* TaTiN2 (I4_1/amd, #141), silver interstitial migration, ordered phase of the alloy: r2SCAN Bader charge of Ag (at the transition state) 0.27 e, magnetic moment of Ag (at the transition state) 0 μB, relaxation volume (at the transition state) 27.1 Å³, shortest Ag-N distance (at the transition state) 1.96 Å, shortest Ag-Ti distance (at the transition state) 2.21 Å, shortest Ag-Ta distance (at the transition state) 2.35 Å
* amorphous In-Ga-Zn oxide (In:Ga:Zn = 1:1:2), O atom (neighbours Ga at 1.90 Å (which has 4 O), Zn at 1.94 Å (4 O), Ga at 2.06 Å (5 O), In at 2.41 Å (5 O)), defect-free, quenched sample 8, 1 eV broadening, energy scale calibrated to ZnO's measured peak: LAK with a full core hole on r²SCAN geometries (remark: not checked against measurements; a learned potential made the glass) peak cross-section of the O K-edge absorption (1st of 3 peaks) 1.22 Mb, peak cross-section of the O K-edge absorption (2nd of 3 peaks) 0.83 Mb, peak cross-section of the O K-edge absorption (3rd of 3 peaks) 0.34 Mb
* Ir-substituting Ag at the [001] symmetric tilt Σ5 (310) grain boundary in CsCl-type IrAl, Ir substitutional site, 1.3 Å off the boundary plane, 1 solute/0.85 nm²: r2SCAN (remark: not checked against measurements) segregation energy from a substitutional site in bulk IrAl (negative if bound) -0.88 eV
* a-In–Ga–Zn–O with cation ratio In:Ga:Zn = 3:2:1, O atom (bonded to 2 In and 1 Zn at 1.92 to 2.11 Å), defect-free quenched configuration #3: HSE06 on r²SCAN geometries (remark: such values missed their lab check; a learned potential made the glass) quadrupole coupling C_Q of ¹⁷O 3.87 MHz